When tetragonal hafnium zirconate (HfZrO4) in I-42m, no. 121 is calculated with PBE0 (remark: doubtful: it includes the strain energy of another functional's geometry), the energy relative to the Pmmn order is -0.308 meV/atom.
When NiFe in C2/c is calculated with MACE-MPA-0 (machine-learned potential), the energy relative to the Pmmn order is -4.194 meV/atom.
When tetragonal In1 Pt1 Sn1 in I-4m2, no. 119 is calculated with PET-OMat-S (machine-learned potential), the energy relative to the Pmmn order is -9.522 meV/atom.